When an ordered monolayer of the amine C8H19N (R-NH2 → RNH2*, R = octyl) on bare (111)-oriented iridium surface (5.24 molecules per square nanometre, with 1 in the computational cell) is calculated with r2SCAN+rVV10 on rev-vdW-DF2 geometries (remark: this kind of calculation missed its lab check; such changes were mostly too negative), the change in work function on coating is -3.72 eV. We ran BEEF-vdW on rev-vdW-DF2 geometries on an ordered monolayer of the carboxylic acid C19H38O2 (R-COOH → RCOO* + ½ H2, R = octadecyl) on bare (110)-oriented NiAl surface (4.33 molecules per square nanometre, with 1 in the computational cell) (remark: this kind of calculation missed its lab check; such changes were mostly too negative) and found that its change in work function on coating is -1.71 eV.